compound	case	method	remark	most stable charge state for EF at the valence band maximum of monoclinic HfO₂ [e]	thermodynamically stable charge q with EF at EC of monoclinic HfO₂ [e]
V_O with 2 added H near the m-HfO₂(001)/a-SiO₂ interface	2.0 Å into the a-SiO₂ from interface 1	r²SCAN	one site in one model; shallow levels aren't counted; the passivant doesn't stay bonded at the defect	4	0.00